DFT results

Crystal & Symmetry & System & Functional & Remark & Result \\
\hline
titanium dioxide-II(100) surface & - & film thickness 6.8 Å & PBEsol & - & ⟨d_NN⟩ 1.833 Å; film thickness measured between the outermost atomic centers 6.574 Å; smallest interatomic separation 1.768 Å \\
In2GaSe2S & Cm & sheet, 2 layers & PBE+D3(BJ) & doubtful & valence band maximum below the vacuum level 5.59 eV \\
ZnSiP2 & R3m & O substituting for P (next to 1 Si and 3 Zn), 1 in 14 & PBEsol & - & ΔE_sub -2.76 eV \\
rock-salt ScN & Fm-3m & (001) surface, 11.2 Å film & PBE & doubtful: it includes the strain energy of another functional's geometry & surface formation energy 1.16 J/m2 \\